With PBEsol, we obtain for Au4In3Sn3 intermetallic [P3m1] a formation energy per atom of -0.22 eV atom⁻¹. With HSE06, we obtain for Ge substituting for Al in Hf2Cr3Al [R-3m] (1 in 4) a mean density of states in a window of roughly ±0.4 eV centred on E_F of 0.715 states/eV per atom. Calculations on a (101) slab of samarium cobalt germanide (SmCo2Ge2) [I4/mmm] (d_slab = 3.7 Å) with PBEsol yield a net magnetization of 1.38 μ_B/atom. With HSE06, we obtain for a (11-20) slab of magnesium mercury zinc selenide (Mg2HgZn2Se5) [R3m] (d_slab = 8.3 Å) a theoretical band gap of 2.53 eV. With LDA, we obtain for Cd3InAlO6 [R3m] a theoretical highest occupied to lowest unoccupied eigenvalue gap of 0.077 eV. Calculations on a (110) slab of iridium rhodium germanide (IrRhGe4) [I4_1/amd] (d_slab = 4.2 Å) with r2SCAN+SOC yield a work function Φ of 4.76 eV. With rSCAN, we obtain for a neutral Sc antisite on the Sb site in K2 Sb1 Sc1 Te4 [P2/m] (32-site supercell) a theoretical maximum gap around the Fermi energy of 1.585 eV and a theoretical highest occupied to lowest unoccupied eigenvalue gap of 1.585 eV. With rMS-RPBEl, we obtain for Nb substituting for V in V2CdCl6 [C2/m] (1 in 6) (remark: not the ground state; doubtful: the cells may be in different spin or electronic states, so their differences needn't come from the stated change) a total spin magnetic moment of the cell of 12 Bohr magnetons. With vdW-DF-C09, we obtain for a sheet of Hf4PtS10 [C2/m] (2 layers) an electron affinity (EA) of 5.20 eV. With v2-sregTM, we obtain for Sr2RhAuN [P4/mmm] a mean density of states in a window of roughly ±0.4 eV centred on E_F of 0.390 states/eV per atom. Calculations on Bi incorporated on the Cd sublattice in cadmium diarsenide [I4_122] (1 in every 8 substituted) with r2SCAN (remark: doubtful: the moment doesn't fit the electron count, so bands are partly filled on this k-mesh) yield a total spin magnetic moment of the cell of 0.703 Bohr magnetons and a maximum spin magnetic moment on a single atom of 0.202 Bohr magnetons. Calculations on Al1 O3 Si1 (10-10) [P-31m] (d_slab = 4.1 Å) with HSE06 yield an average nearest-neighbor distance ⟨d_NN⟩ of 1.691 Å, a separation of the film's two opposite outermost atomic planes of 2.747 Å and a shortest nearest-neighbor distance of 1.662 Å. With r2SCAN, we obtain for Cu2 Hg1 Se2 Si1 Te2 (110) [Fmm2] (d_slab = 5.9 Å) a γ_surf of 0.34 J m-2. Calculations on a (10-10) slab of zinc lead fluoride (ZnPbF6) [R-3] (d_slab = 7.6 Å) with r2SCAN+rVV10 yield an ionization potential of 8.76 eV. Calculations on a (11-20) film of BaZnGe (about 9 Å thick, with Sr for the outermost Ba) with PBEsol yield an ionization potential of 3.57 eV. Calculations on a (001) slab of sodium lithium iridium oxide (Na2Li2IrO4) [C2/m] (d_slab = 12.0 Å) with r2SCAN yield an average nearest-neighbor distance ⟨d_NN⟩ of 2.000 Å, a separation of the film's two opposite outermost atomic planes of 10.33 Å and a shortest nearest-neighbor distance of 1.824 Å. With r2SCAN, we obtain for Mg incorporated on the Au sublattice in blue gold (AuIn2) (1 in every 8 substituted) (remark: doubtful) a ΔE_sub of 1.26 eV. With HSE06, we obtain for Ba4ZnHgO6 [Cc] a calculated density of 6.806 g/cm^3, an average nearest-neighbor distance ⟨d_NN⟩ of 2.250 Å, a lattice parameter a of 6.053 Å, a unit cell dimension b of 11.61 Å, a c of 12.68 Å and a ∠(a, c) of the conventional cell of 94.03 °. Calculations on Zr6Mn7 [R-3m] with PBEsol yield a lowest zone-center optical phonon frequency (negative if imaginary) of 74.48 cm⁻¹. Calculations on Al2 C5 Si2 Zr2 [R-3m] with MS-PBEl yield a mean density of states in a window of roughly ±0.4 eV centred on E_F of 0.127 states/eV per atom. Calculations on a (110) slab of cesium mercury fluoride (Cs2HgF6) [Fm-3m] (d_slab = 12.8 Å) with mBEEF (remark: doubtful: the cells may be in different spin or electronic states, so their differences needn't come from the stated change) yield a mean density of states in a window of roughly ±0.2 eV centred on E_F of 1.017 states/eV per atom. Calculations on Nb8Mn [I4/mmm] with r2SCAN yield a mean density of states in a window of roughly ±0.4 eV centred on E_F of 1.097 states/eV per atom. With PBEsol, we obtain for a neutral Ca interstitial in CaPt3B [P-31m] (30-atom cell) a mean density of states in a window of roughly ±0.4 eV centred on E_F of 0.333 states/eV per atom. Calculations on Ge substituting for Al in RuCuAl2 [Fm-3m] (1 in 16) with LDA yield a mean density of states in a window of roughly ±0.4 eV centred on E_F of 0.408 states/eV per atom.